Pt1 S4 Zr1 (P2/m) | PBE+D3(BJ) (remark: without LO-TO splitting) | top zone-centre optical mode 341 cm⁻¹
calcite CaCO3 (R-3c) | DFT-LDA | directionally averaged hole effective mass (harmonic mean) 2.249 m₀